Simulation summary

We ran r²SCAN+SOC on hole carriers in SnCuLa in P63/mmc, #194 (remark: The undoped crystal's own electrons and holes change the coefficient by 10 μV/K or more up to 10²⁰ per cm³ at 300 K, up to 10²¹ at 600 K and up to 10²¹ at 900 K, and the second set's often at heavier doping and lower temperature too. Those values, of which some even have their sign reversed, hang on the overlap, and on giving electrons and holes the same relaxation time. r2SCAN can close a real gap. HSE06 gives these bands no gap) and found that its S (900 K, doping 1e+18 cm⁻³) is -23 μV/K, its S (900 K, doping 1e+19 cm⁻³) is -23 μV/K, its S (900 K, doping 1e+20 cm⁻³) is -21 μV/K and its S (900 K, doping 1e+21 cm⁻³) is 10 μV/K.

We ran r²SCAN+SOC on negative charge carriers (e⁻) in Nb2SrBa3O9 in P63/mmc, #194 and found that its S (900 K, doping 1e+18 cm⁻³) is -790 μV/K, its S (900 K, doping 1e+19 cm⁻³) is -592 μV/K, its S (900 K, doping 1e+20 cm⁻³) is -393 μV/K and its S (900 K, doping 1e+21 cm⁻³) is -197 μV/K.

When negative charge carriers (e⁻) in CaSeO4 in Cmce, #64 is calculated with r²SCAN+SOC, the S (900 K, doping 1e+18 cm⁻³) is -568 μV/K, the S (900 K, doping 1e+19 cm⁻³) is -371 μV/K, the S (900 K, doping 1e+20 cm⁻³) is -184 μV/K and the S (900 K, doping 1e+21 cm⁻³) is -52 μV/K.

We ran r²SCAN+SOC on negative charge carriers (e⁻) in ordered Mg0.75Cd0.25Te in P-4m2, #115 and found that its S (900 K, doping 1e+18 cm⁻³) is -433 μV/K, its S (900 K, doping 1e+19 cm⁻³) is -242 μV/K and its S (900 K, doping 1e+20 cm⁻³) is -109 μV/K.

We ran HSE06+SOC on negative charge carriers (e⁻) in Sn2ZrSe4 in Pbam, #55 and found that its S (900 K, doping 1e+18 cm⁻³) is -510 μV/K, its S (900 K, doping 1e+19 cm⁻³) is -497 μV/K, its S (900 K, doping 1e+20 cm⁻³) is -301 μV/K and its S (900 K, doping 1e+21 cm⁻³) is -104 μV/K.

When hole carriers in GaLiO2 in Pna21, #33 is calculated with HSE06+SOC, the S (900 K, doping 1e+18 cm⁻³) is 805 μV/K, the S (900 K, doping 1e+19 cm⁻³) is 607 μV/K, the S (900 K, doping 1e+20 cm⁻³) is 410 μV/K and the S (900 K, doping 1e+21 cm⁻³) is 224 μV/K.

When hole carriers in Zn2CsHP2O8 in Cmce, #64 is calculated with r²SCAN+SOC (remark: The holes are so heavy that they may hop rather than move in bands, which the calculation assumes), the S (900 K, doping 1e+18 cm⁻³) is 830 μV/K, the S (900 K, doping 1e+19 cm⁻³) is 631 μV/K, the S (900 K, doping 1e+20 cm⁻³) is 433 μV/K and the S (900 K, doping 1e+21 cm⁻³) is 234 μV/K.

We ran r²SCAN+SOC on negative charge carriers (e⁻) in CuY2RbS4 in Cmcm, #63 and found that its S (900 K, doping 1e+18 cm⁻³) is -622 μV/K, its S (900 K, doping 1e+19 cm⁻³) is -431 μV/K, its S (900 K, doping 1e+20 cm⁻³) is -238 μV/K and its S (900 K, doping 1e+21 cm⁻³) is -73 μV/K.

When hole carriers in spinel Ga2MgO4 is calculated with HSE06+SOC, the S (900 K, doping 1e+18 cm⁻³) is 921 μV/K, the S (900 K, doping 1e+19 cm⁻³) is 722 μV/K, the S (900 K, doping 1e+20 cm⁻³) is 524 μV/K and the S (900 K, doping 1e+21 cm⁻³) is 325 μV/K.

We ran r²SCAN+SOC on hole carriers in Ge3SeS2 in P21/m, #11 (remark: The undoped crystal's own electrons and holes change the coefficient by 10 μV/K or more up to 10¹⁸ per cm³ at 600 K and up to 10¹⁹ at 900 K, and the second set's often at heavier doping and lower temperature too. Those values, of which some even have their sign reversed, hang on the gap, and on giving electrons and holes the same relaxation time. r2SCAN usually makes a gap too narrow. HSE06 gives these bands a gap of 0.88 eV) and found that its S (900 K, doping 1e+18 cm⁻³) is -103 μV/K, its S (900 K, doping 1e+19 cm⁻³) is 348 μV/K, its S (900 K, doping 1e+20 cm⁻³) is 238 μV/K and its S (900 K, doping 1e+21 cm⁻³) is 90 μV/K.

We ran r²SCAN+SOC on electrons in Cs2NaHoCl6 in Fm-3m and found that its S (900 K, doping 1e+18 cm⁻³) is -772 μV/K, its S (900 K, doping 1e+19 cm⁻³) is -573 μV/K, its S (900 K, doping 1e+20 cm⁻³) is -376 μV/K and its S (900 K, doping 1e+21 cm⁻³) is -186 μV/K.

When hole carriers in xenotime-type ScAsO4 is calculated with r²SCAN+SOC, the S (900 K, doping 1e+18 cm⁻³) is 859 μV/K, the S (900 K, doping 1e+19 cm⁻³) is 660 μV/K, the S (900 K, doping 1e+20 cm⁻³) is 463 μV/K and the S (900 K, doping 1e+21 cm⁻³) is 269 μV/K.